Crystal, Space group, Case, Functional, Remark, Result
NbV2Ga2, "P4/mbm, No. 127", "neutral antisite vanadium on the Nb sublattice, 30-atom cell", DFT (LDA), -, electronic DOS in a window of about ±0.4 eV centered on the Fermi energy 0.649 states/eV per atom
NiAs-type PtSn, -, -, DFT-PBEsol, -, electronic DOS in a window of about ±0.4 eV centered on the Fermi energy 0.354 states/eV per atom
Cr2TaNbC4, R-3m, "(11-20) surface, 7.7 Å film", DFT-HSE06, doubtful: it includes the strain energy of another functional's geometry, surface energy σ 3.61 J m⁻²
AgAl3 (110) surface, "P4/nmm, No. 129", 10.2 Å film, optB86b-vdW, doubtful: it includes the strain energy of another functional's geometry, surface energy σ 1.11 J m⁻²
TaCu2Co3Al3, Amm2, -, DFT (LDA), -, electronic DOS in a window of about ±0.4 eV centered on the Fermi energy 0.653 states/eV per atom
SnTiNb2S8, "C2, No. 5", "2D sheet, 1 layer", r2SCAN+D3(BJ), -, energy of cleavage 0.39 J m⁻²
MnHfAs2, "P-3m1, No. 164", "neutral V(Hf), 32-atom cell", PBEsol+DMFT, -, maximum PM-phase persistent d-shell moment 3.783 μB; largest instantaneous d-shell magnetic moment 3.905 μB
Ti3Mo3PtAl, "R3, No. 146", "Ga(Al), 1 in 4", DFT-PBEsol, -, electronic DOS in a window of about ±0.4 eV centered on the Fermi energy 0.951 states/eV per atom
Na2AgPO4 (100) surface, "I-42m, No. 121", 12.1 Å film, SevenNet-0 (machine-learned potential), -, surface energy σ 0.63 J m⁻²
In2BiSe4, "Imma, No. 74", "As(Se) (next to 1 Bi and 3 In), 1 in 16", TM, -, electronic DOS in a window of about ±0.4 eV centered on the Fermi energy 0.219 states/eV per atom
AgTlS2, "C2/m, No. 12", -, PBEsol+D3(BJ), -, electronic DOS in a window of about ±0.4 eV centered on the Fermi energy 0.461 states/eV per atom
BaAu2SnSeS3, P1, -, DFT-PBEsol, -, direction-averaged hole mass mh (harmonic mean) 0.482 m_0; BaAu2SnS4–BaAu2SnSe4 mixing energy (I222 endmembers as reference) 3.419 meV atom⁻¹
niobium disulfide, "R-3m, No. 166", -, rVV10, -, electronic DOS in a window of about ±0.4 eV centered on the Fermi energy 0.550 states/eV per atom
ZrIBr, "Cm, No. 8", -, r2SCAN+D3(BJ)-ATM, -, mean atomic volume 30.1 Å³/atom
scheelite-type BaWO4, I41/a, "Mn substituting for W, 1 in 4", DFT-HSE06, -, theoretical HOMO-LUMO gap 2.080 eV; total magnetic moment per cell 1 μB; largest atomic spin magnetic moment 0.947 μB
D03 Cu3Al, -, "Cd(Al), 12.5% Cd", HISS, -, electronic DOS in a window of about ±0.4 eV centered on the Fermi energy 0.209 states/eV per atom
GeSiO4, "Cmmm, No. 65", -, B1WC, -, theoretical largest Eg near the Fermi energy 4.983 eV; theoretical HOMO-LUMO gap 4.983 eV
YScN2, "P2/m, No. 10", "P(N) (site 2 of 4), 1 in 12", N12, -, theoretical HOMO-LUMO gap 0.000 eV
Pb4SnSe3S2, "Cm, No. 8", -, SOGGA, -, mean atomic volume 26.5 Å³/atom
TaW2Sn, "Ama2, No. 40", -, DFT-r2SCAN, -, Ta–neighbour distance averaged over the 14 closest atoms 3.003 Å
U3Ru2RhSn3, "P-6, No. 174", -, PET-OMat-S (machine-learned potential), -, polycrystalline transverse sound velocity 1.700 km s⁻¹; θD from the mean sound velocity 207.1 K
SrYF5, C2/c, "Cl substituting for F (2-fold site), 1 in 20", DFT-HSE06, -, theoretical largest Eg near the Fermi energy 8.304 eV; theoretical HOMO-LUMO gap 8.304 eV
Zn5S4Te (100) surface, "I-4, No. 82", 8.7 Å film, PBEsol+D3, -, E_vac − E_CBM 3.60 eV
Ti2Co3Ni4Al5, P4mm, -, DFT (LDA), -, electronic DOS in a window of about ±0.4 eV centered on the Fermi energy 0.705 states/eV per atom
IrPdPtAgO6, "R3, No. 146", -, PBEsol+DMFT, -, theoretical electronic band gap 0.00 eV
Cs4RuO4, "C2/m, No. 12", -, DFT-PBEsol, without LO-TO splitting, highest phonon wavenumber at q = 0 (without LO–TO splitting) 678 1/cm
KNbO3, P4mm, "Eu substituting for K, 1 in 6", DD-RSH-CAM, doubtful, theoretical largest Eg near the Fermi energy 2.373 eV; total magnetic moment per cell 6.75 μB; largest atomic spin magnetic moment 6.961 μB
NpS2, P4/nmm, "(001) surface, 14.9 Å film", DFT-r2SCAN, -, surface energy σ 0.55 J m⁻²
SnPtS3Te, "Cm, No. 8", "neutral V(S) (site 3 of 6), 24-atom cell", HSE06+D3(BJ), -, electronic DOS in a window of about ±0.4 eV centered on the Fermi energy 0.073 states/eV per atom
Ga4N3P, "Pmn21, No. 31", "neutral V(N) (site 2 of 2), 32-atom cell", r2SCAN+rVV10, "doubtful: the moment doesn't fit the electron count, so bands are partly filled on this k-mesh", total magnetic moment per cell 0.500 μB; largest atomic spin magnetic moment 0.034 μB
ScHfZr2N4, "P2/m, No. 10", "neutral Hf(Sc), 32-atom cell", DFT-PBEsol, -, electronic DOS in a window of about ±0.4 eV centered on the Fermi energy 0.283 states/eV per atom
Rb2ZnPo2, "Ibam, No. 72", -, DD-r2SCANH, -, theoretical largest Eg near the Fermi energy 2.495 eV; theoretical HOMO-LUMO gap 2.495 eV